{"compound": "otherwise H-saturated Si(110)", "system": "reaction PH3(g) → PH2* + H* (dissociative adsorption) at two bonded surface atoms (bare Si and bare Si), cell cross-section 1.25 nm² parallel to the surface", "method": "transition-state theory on HSE06-D3(BJ)//r2SCAN+rVV10", "remark": "r2SCAN+rVV10 missed its lab check on barriers", "base-10 logarithm of the per-site rate (s⁻¹, per free site) of barrier crossing from the gas at 1 Torr and 800 °C": 4.7, "base-10 logarithm of the per-site rate (s⁻¹, per free site) of barrier crossing from the gas at 1 Torr and 1000 °C": 4.4, "log₁₀ of the first-order rate constant for reaction from the adsorbed state, in s⁻¹, at 400 °C": 8.4, "log₁₀ of the first-order rate constant for reaction from the adsorbed state, in s⁻¹, at 600 °C": 9.4, "log₁₀ of the first-order rate constant for reaction from the adsorbed state, in s⁻¹, at 800 °C": 10.1, "log₁₀ of the first-order rate constant for reaction from the adsorbed state, in s⁻¹, at 1000 °C": 10.5}
{"compound": "α-cristobalite SiO2(101) with 4.9 single silanols per nm²", "system": "reaction O-H* + BBr3 → O-BBr2* + HBr (first ligand exchange), 1.63 nm² cell", "method": "transition-state theory on RPBE//r2SCAN+rVV10", "remark": "r2SCAN+rVV10 missed its lab check on barriers", "base-10 logarithm of the per-site rate (s⁻¹, per free site) of barrier crossing from the gas at 1 Torr and 200 °C": -7.1, "base-10 logarithm of the per-site rate (s⁻¹, per free site) of barrier crossing from the gas at 1 Torr and 300 °C": -5.9, "base-10 logarithm of the per-site rate (s⁻¹, per free site) of barrier crossing from the gas at 1 Torr and 400 °C": -5.0}
{"compound": "Cl-covered Ge(001)-2×1", "system": "reaction SiH4(g) + Cl* → H* + SiH3Cl(g) (exchange with a surface group; the two bonds swap partners) at a surface Ge atom, 2.56 nm² cell", "method": "transition-state theory on rev-vdW-DF2//r2SCAN+rVV10", "remark": "not checked against measurements", "base-10 logarithm of the per-site rate (s⁻¹, per free site) of barrier crossing from the gas at 1 Torr and 300 °C": -6.6, "base-10 logarithm of the per-site rate (s⁻¹, per free site) of barrier crossing from the gas at 1 Torr and 400 °C": -5.1, "base-10 logarithm of the per-site rate (s⁻¹, per free site) of barrier crossing from the gas at 1 Torr and 500 °C": -4.0}
{"compound": "β-Si₃N₄(0001) surface with 6.0 NH₂/nm² and 6.0 NH/nm²", "system": "reaction N-H* + SiH2Cl2 → N-SiH2Cl* + HCl (first ligand exchange), cell cross-section 1.50 nm² parallel to the surface", "method": "transition-state theory on ωB97M-V//r2SCAN+rVV10 with a CCSD(T) cluster correction", "remark": "r2SCAN+rVV10 missed its lab check on barriers; the products lie above the transition state; the saddle may be that of another motion", "base-10 logarithm of the per-site rate (s⁻¹, per free site) of barrier crossing from the gas at 1 Torr and 100 °C": 1.0, "base-10 logarithm of the per-site rate (s⁻¹, per free site) of barrier crossing from the gas at 1 Torr and 200 °C": 0.7, "base-10 logarithm of the per-site rate (s⁻¹, per free site) of barrier crossing from the gas at 1 Torr and 300 °C": 0.6, "base-10 logarithm of the per-site rate (s⁻¹, per free site) of barrier crossing from the gas at 1 Torr and 400 °C": 0.5, "log₁₀ of the first-order rate constant for reaction from the adsorbed state, in s⁻¹, at 100 °C": 8.1, "log₁₀ of the first-order rate constant for reaction from the adsorbed state, in s⁻¹, at 200 °C": 9.0}
{"compound": "Si(001)-(2×1)-H surface, one Ge atom located just below the surface reaction site", "system": "reaction SiH4(g) + H* → SiH3* + H2(g) (exchange with a surface group; the molecule's Si atom gives one of its own H atoms to the leaving group, and takes the surface's) at a surface Si atom, cell cross-section 2.36 nm² parallel to the surface", "method": "transition-state theory on HSE06-D3(BJ)//r2SCAN+rVV10", "remark": "not checked against measurements; a lower path may exist", "base-10 logarithm of the per-site rate (s⁻¹, per free site) of barrier crossing from the gas at 1 Torr and 400 °C": -10.8, "base-10 logarithm of the per-site rate (s⁻¹, per free site) of barrier crossing from the gas at 1 Torr and 600 °C": -6.9, "base-10 logarithm of the per-site rate (s⁻¹, per free site) of barrier crossing from the gas at 1 Torr and 800 °C": -4.5, "base-10 logarithm of the per-site rate (s⁻¹, per free site) of barrier crossing from the gas at 1 Torr and 1000 °C": -2.8, "log₁₀ of the first-order rate constant for reaction from the adsorbed state, in s⁻¹, at 400 °C": -3.9, "log₁₀ of the first-order rate constant for reaction from the adsorbed state, in s⁻¹, at 600 °C": 0.2}
{"compound": "amorphous HfF4", "system": "ligand transfer F* + SiCl4 → Cl* + SiFCl3, which hands Cl to a top Hf atom (originally bonded to 6 F), 1.39 nm² cell", "method": "transition-state theory on r2SCAN+rVV10", "remark": "this method missed its lab check on barriers; one site of one small amorphous model", "log10 of the rate per empty site in s⁻¹ for gas-phase reactant at 1 Torr crossing the barrier at 150 °C": -1.8, "log10 of the rate per empty site in s⁻¹ for gas-phase reactant at 1 Torr crossing the barrier at 250 °C": -1.4, "log10 of the rate per empty site in s⁻¹ for gas-phase reactant at 1 Torr crossing the barrier at 350 °C": -1.1, "log10 of the first-order rate constant in s⁻¹ for reaction of the adsorbed reactant at 150 °C": 3.7, "log10 of the first-order rate constant in s⁻¹ for reaction of the adsorbed reactant at 250 °C": 5.1, "log10 of the first-order rate constant in s⁻¹ for reaction of the adsorbed reactant at 350 °C": 6.0}